Computed values

Compound & Space group & Functional & Remark & Electron effective mass m* [m₀] \\
\hline
ZnAlInO4 & Imma & r²SCAN & - & 0.28 \\
NaLiGa2S4 & I-4 & GAM & - & 0.36 \\
SrGe2I6 & C2/m & SCAN & - & 0.47 \\
strontium zinc oxide & P3121 & GGA-PBEsol & - & 0.36 \\
Cs2TeI3Cl3 & Fmm2 & mBJ & - & 0.68 \\
Al3PAs2 & P63mc & GGA-PBEsol & - & 0.37 \\
Hg4MgS4Se & R3m & HSE & - & 0.08 \\
K3ScBr6 & C2/m & rev-vdW-DF2 & doubtful & 2.93 \\
BiSnSbTe4 & R3m & optPBE-vdW & - & 0.13 \\
ZnSiSb2 & Pna21 & GGA-PBEsol & doubtful & 0.13 \\
K2Ag2ZrS4 & C222 & SCAN+rVV10 & - & 0.42 \\
Be2CdZnO4 & P3m1 & GAM & - & 0.37 \\
MgBe2ZnSe2S2 & P2 & GGA-PBEsol & - & 0.37 \\
Mg3Se2Te & I-4m2 & SCAN & - & 0.22 \\
ZnHfN2 & I41/amd & AM05 & - & 0.38 \\
Ag3TaS3Se & R3m & GGA-PBEsol & - & 0.46 \\
potassium hexaiodotellurate & Fm-3m & GGA-PBEsol & - & 0.22 \\
LaGaCO & R-3m & r²SCAN & - & 0.53 \\
RbIF6 & R-3 & HLE16 & doubtful & 5.52 \\
CdIn2GeO6 & R-3 & SCAN & - & 0.19 \\
Li6Br2I3Cl & P1 & GGA-PBEsol & - & 0.38 \\
KAgTe & P4/nmm & r²SCAN & - & 0.17 \\
CaCsSCl & R3m & DFT-LDA & - & 0.58 \\
KIBr2 & R-3m & DFT-LDA & - & 0.63 \\
Cd2MnI2Cl4 & C2/m & rVV10 & - & 0.45 \\
Ba2SrSnSe3S & Pm & r²SCAN & doubtful & 0.46 \\
CuIn2SbSe2 & I-4m2 & HSE & doubtful: the gap is so narrow that the bands may be inverted & 0.03 \\
Li3F2Cl & P-3m1 & r²SCAN & - & 0.77 \\
AgHfNbO5 & C2/c & GGA-PBEsol & - & 0.52 \\
CaBiSe3 & C2/m & r²SCAN & - & 0.27 \\
Ba3SrHf2Se8 & C2 & GGA-PBEsol & - & 1.86 \\
GaAlB2N4 & R3m & LAK & - & 0.43 \\